Relaxed structures from a DFT study of the aqueous oxidation of the Si-Si bond of SiH2-SiH2 in the ring SiH2(SiH2)5 (a cluster model of amorphous silicon) by peracetic acid; 3 further explicit waters, one-step oxidation

They can include metastable forms and fragments. Learned potentials proposed many of the starting structures.

The reactants' complex (2 C, 22 H, 6 O and 6 Si atoms, singlet), relaxed in B3LYP-D4 in a continuum of water:
36
pbc="F F F"
Si -1.458 -1.346 2.566
Si -1.271 0.979 2.313
Si -2.771 1.734 0.674
Si -2.596 0.633 -1.394
Si -2.48 -1.705 -1.176
Si -1.149 -2.544 0.571
O 0.477 0.134 -0.366
O 0.761 -0.455 -1.635
C 1.948 -1.097 -1.669
C 2.116 -1.812 -2.974
O 2.739 -1.1 -0.748
O 2.911 0.132 1.752
O 1.06 2.635 -0.76
O 2.945 2.811 1.169
H -2.836 -1.633 3.058
H -0.507 -1.834 3.606
H 0.125 1.362 1.983
H -1.614 1.633 3.609
H -2.621 3.204 0.474
H -4.148 1.498 1.196
H -3.837 0.94 -2.165
H -1.461 1.171 -2.184
H -3.87 -2.178 -0.911
H -2.057 -2.312 -2.47
H 0.287 -2.593 0.201
H -1.578 -3.953 0.815
H 2.992 1.85 1.407
H 1.445 -1.416 -3.747
H 1.877 -2.875 -2.804
H 3.165 -1.738 -3.291
H 2.709 -0.287 0.887
H 2.112 -0.003 2.284
H 0.684 1.114 -0.534
H 0.316 3.21 -0.525
H 1.754 2.799 -0.067
H 3.833 3.04 0.855

The products' complex (2 C, 22 H, 6 O and 6 Si atoms, singlet), relaxed in B3LYP-D4 in a continuum of water:
36
pbc="F F F"
Si -1.33 1.959 -2.307
Si -2.101 0.397 -0.73
Si -1.742 -1.806 -1.457
Si 0.537 -2.291 -1.804
Si 2.143 0.304 -2.499
Si 0.98 2.295 -2.069
O 1.472 -0.926 -1.597
O -0.141 -1.796 1.85
C -0.918 -1.182 2.719
C -2.234 -1.866 2.943
O -0.596 -0.134 3.278
O 0.204 2.359 2.327
O 2.804 1.778 1.746
O 2.148 -0.808 1.173
H -1.618 1.469 -3.683
H -2.044 3.254 -2.124
H -3.563 0.589 -0.512
H -1.414 0.643 0.562
H -2.473 -1.98 -2.745
H -2.314 -2.775 -0.483
H 1.026 -3.292 -0.825
H 0.769 -2.804 -3.18
H 3.575 0.402 -2.117
H 2.052 -0.059 -3.937
H 1.267 2.753 -0.682
H 1.461 3.342 -3.014
H 0.74 -1.309 1.678
H -2.085 -2.945 3.099
H -2.762 -1.421 3.794
H -2.844 -1.747 2.032
H -0.082 1.464 2.617
H -0.275 2.512 1.498
H 3.052 2.22 0.92
H 1.883 2.091 1.934
H 2.021 -0.817 0.203
H 2.403 0.125 1.39
